DFT results

According to r2SCAN, BiZn2VO6 (No. 2) has an electronic dielectric constant of 4.60, a minimum optical phonon frequency at q = 0 of 65 1/cm, a maximum zone-center phonon frequency with LO-TO splitting of 916 1/cm and an average frequency of the IR-active modes of 139 1/cm.
According to r2SCAN0, CdF2 (cadmium fluoride) (No. 136) has an electronic dielectric constant of 2.23, a minimum optical phonon frequency at q = 0 of 30 1/cm and a maximum zone-center phonon frequency with LO-TO splitting of 477 1/cm. As measured, CdF2 (fluorite, Fm-3m) has an electronic permittivity of 2.4.
At the HSE06, on the structure from r2SCAN level, NaO3 (Imm2) shows an electronic dielectric constant of 2.32.
According to r2SCANh, rhombohedral lead metaniobate (No. 160) has an electronic dielectric constant of 5.19, a minimum optical phonon frequency at q = 0 of -20 1/cm and a maximum zone-center phonon frequency with LO-TO splitting of 937 1/cm.
At the HSE06 level, PbTi2O6 (No. 60) shows an electronic dielectric constant of 5.75, a minimum optical phonon frequency at q = 0 of 65 1/cm and a maximum zone-center phonon frequency with LO-TO splitting of 843 1/cm.
According to r2SCAN, Na2Ge(OH)6 (R-3) has an electronic dielectric constant of 2.56.
According to r2SCAN, Zn4Te3S (No. 31) has an electronic dielectric constant of 7.20, a minimum optical phonon frequency at q = 0 of 46 1/cm and a maximum zone-center phonon frequency with LO-TO splitting of 307 1/cm.
At the r2SCAN+U level, CaWO4 (I41/a) shows an electronic dielectric constant of 3.60, a frequency of the lowest-lying optical mode of 84 1/cm, a maximum zone-center phonon frequency with LO-TO splitting of 924 1/cm, a greatest of the three principal refractive indices of 1.91 and a largest principal Born effective charge of W of 4.97 e. In the lab, it shows an electronic permittivity of 3.4 (in the basal plane).